DFT results

Sc3InN4 (Cmmm, orthorhombic), neutral indium-on-scandium antisite (site 3 of 3), vs. pure elements, 32 atoms/cell by r2SCAN+D3(BJ) (remark: doubtful: it includes the strain energy of another functional's geometry) => ΔE_f 4.57 eV
LuSc3C3 (Cc, monoclinic) by DFT (PBEsol) => modulus of rigidity (Hill average) 66.01 GPa, modulus of elasticity (Hill average) 166.8 GPa, highest phonon frequency at q = 0 for the cell used in the calculation 583.7 1/cm, Sc4C3–Lu4C3 mixing energy (I-43d endmembers as reference) 9.807 meV atom⁻¹, Poisson's ratio (Hill) 0.263, polycrystalline longitudinal elastic wave velocity v_l 5.819 km/s
Pd8InAl2 (P-1, triclinic), neutral vacant palladium site (next to 1 Al, 2 In and 9 Pd), vs. pure elements, 33 atoms/cell by rev-vdW-DF2 (remark: doubtful: it includes the strain energy of another functional's geometry) => ΔE_f 1.43 eV
ScZr2Fe (Pnma) by DFT (r2SCAN) => unit cell dimension a 6.312 Å, b 8.907 Å, lattice constant c 5.720 Å
Mg3Pt3Al2 (P63/mcm, hexagonal) by optB88-vdW => density of states within about 0.4 eV of the Fermi energy 0.360 states/eV per atom
BaSrSi (Pnma, orthorhombic), rubidium incorporated on the barium sublattice, site fraction 1/8 by DFT (r2SCAN) => unit cell dimension a 8.665 Å, b 5.208 Å, lattice constant c 9.664 Å, d_avg (doped site to nearest atom) 3.589 Å, relative change in mean atomic volume 0.497 %
Cs4Li4Se3S (Cm, monoclinic) by DFT (PBEsol) (remark: doubtful: it relaxed to a cell whose proportions differ from the given one's by over 8%) => direction-averaged hole mass m_h (harmonic mean) 1.195 mₑ, CsLiSe–CsLiS mixing energy (Cmcm endmembers as reference) 0.947 meV atom⁻¹
InGa4P2As3 (I-4m2, tetragonal), zinc incorporated on the gallium sublattice (next to 4 As), site fraction 1/20 by DFT (LDA) => calculated maximum gap around the Fermi energy 0.370 eV, calculated highest occupied to lowest unoccupied eigenvalue gap 0.000 eV
Sc2Pd2Ag (P4/mbm, tetragonal) by DFT (r2SCAN) => E_f -0.72 eV/atom
NdTe3 (neodymium tritelluride) (Cmcm, orthorhombic), sheet, 2L by rVV10 (remark: doubtful) => cleaving energy 0.46 J/m²
GaAl6P6As (R3m, rhombohedral), neutral arsenic-on-phosphorus antisite (site 6 of 6), vs. pure elements, 42 atoms/cell by r2SCAN+D4 (remark: doubtful: it includes the strain energy of another functional's geometry) => ΔE_f 0.25 eV
Sc4Pd2NiZn (R-3m, rhombohedral), cadmium incorporated on the zinc sublattice, site fraction 1/4 by DFT (r2SCAN) => unit cell dimension a 4.646 Å, lattice constant c 22.70 Å, average distance from the dopant site to its 14 nearest neighbors 3.072 Å, relative change in mean atomic volume 1.084 %
SiO2 (silicon(IV) oxide) (P6322, hexagonal), bromine incorporated on the oxygen sublattice (site 1 of 2), site fraction 1/24 by GW (G₀W₀@r2SCAN) => calculated maximum gap around the Fermi energy 4.150 eV, calculated highest occupied to lowest unoccupied eigenvalue gap 3.531 eV; vs observed: undoped SiO2 (amorphous, fused silica): band gap 9.0 eV (298 K)
MgVI4, sheet by DFT (PBEsol) => valence band maximum below the vacuum level 4.53 eV
Ga2Al3P5 (C2, monoclinic), (1 0 0) slab, 4.3-Å-thick slab by TASK => valence band maximum below the vacuum level 5.92 eV
Sc6CuTe2 (P-62m) by DFT (PBEsol) => E_f -0.67 eV/atom
Co4AgSe8 (F-43m, cubic), (0 0 1) slab, 5.0-Å-thick slab by r2SCAN+rVV10 (remark: doubtful: it includes the strain energy of another functional's geometry) => E_surf 0.59 J/m²
Fr2NbF6 (P-3m1, trigonal), neutral francium interstitial, 27-atom simulation cell by DFT (r2SCAN) => density of states within about 0.4 eV of the Fermi energy 0.606 states/eV per atom
Ti7Co3 (P63mc, hexagonal), neutral hydrogen interstitial, in the titanium-rich limit, using a cell of 40 atoms by hybrid DFT (HSE06) (remark: doubtful: it includes the strain energy of another functional's geometry) => ΔE_f -0.43 eV
Mg4Rh3Cu (I4/mmm, tetragonal), (1 0 0) slab, 10.9-Å-thick slab by r2SCAN+rVV10 (remark: doubtful: it includes the strain energy of another functional's geometry) => E_surf 1.75 J/m²
ZrPdTe4 (P-3m1, trigonal) by vdW-DF3-opt1 => density of states within about 0.4 eV of the Fermi energy 0.456 states/eV per atom
InGa7P6As2 (Cm, monoclinic), neutral phosphorus-on-arsenic antisite (site 2 of 2), 32-atom simulation cell by PBE0 => calculated maximum gap around the Fermi energy 2.682 eV, calculated highest occupied to lowest unoccupied eigenvalue gap 2.682 eV
AlICl6 (P21, monoclinic), tellurium incorporated on the iodine sublattice, site fraction 1/6 by HSE06+D3(BJ) (remark: doubtful: it includes the strain energy of another functional's geometry) => energy of substitution -0.59 eV
RbVBr3 (P63/mmc, hexagonal), (10-10) slab, 12.7-Å-thick slab by SevenNet-0 (machine-learned potential) => E_surf 0.04 J/m²
In4GaPSb4 (Cm) by hybrid DFT (HSE06) => calculated maximum gap around the Fermi energy 0.326 eV, calculated highest occupied to lowest unoccupied eigenvalue gap 0.326 eV
InAl7P3As5 (Cm, monoclinic), neutral vacant phosphorus site (next to 2 Al and 2 In), 48-atom simulation cell by SOGGA (remark: doubtful) => total magnetic moment per cell 0.256 μB, largest local spin magnetic moment μ_spin 0.031 μB
PtNb2S4Se2 (C2/m, monoclinic) by vdW-DF3-opt1 => density of states within about 0.4 eV of the Fermi energy 0.178 states/eV per atom
Cd3Se2Te (Fdd2, orthorhombic) by PET-OMat-S+D3(BJ) (machine-learned potential) => E_f -0.48 eV/atom
RhPtPdSn (Pmmm, orthorhombic), neutral vacant tin site, 32-atom simulation cell by TM => density of states within about 0.4 eV of the Fermi energy 0.883 states/eV per atom
Ca2LaAu2, (101) film, slab thickness of about 8 Å, surface indexed in the ordered cell by DFT (PBEsol) => density of states within about 0.2 eV of the Fermi energy 0.928 states/eV per atom
EuRhSi3 (I4mm), (100) surface, 8.3 Å film by DFT (PBEsol) => density of states within about 0.2 eV of the Fermi energy 1.109 states/eV per atom, spin polarization near the Fermi level 58.89 %, largest local spin magnetic moment μ_spin 6.724 μB
Mg3Y3CuSi2 (P-62m), neutral Mg-on-Si antisite, 27-atom cell by hybrid DFT (HSE06) => density of states within about 0.4 eV of the Fermi energy 0.340 states/eV per atom